DFT results

According to RPBE, the fcc Cu Σ3(112)[1-10] symmetric tilt GB with Ti solute (1.6 solute atoms/nm²) (remark: the same calculation in r2SCAN missed its lab check) has a segregation energy from its most stable site in bulk Cu (negative if bound) (most stable site) of -0.16 eV.

According to PBEsol, Al diffusion along the Cu(111)/N-terminated TiN(111) coincidence interface (coincidence-site match of 4:3 surface cells, θ = 30°, TiN strain -2.4%, -2.4%) (remark: the same calculation in r2SCAN missed its lab check; an idealized interface) has a segregation energy from its most stable site in bulk Cu (negative if bound) of -0.63 eV.

According to PBEsol, Al diffusion along the coincidence interface of Cu(111) with N-terminated WC-type TaN(0001) (matched at 4:3 surface cells, rotated by 30°, TaN strained by -0.6% and -0.6%) (remark: the same calculation in r2SCAN missed its lab check; an idealized interface) has a segregation energy from its most stable site in bulk Cu (negative if bound) of -0.69 eV.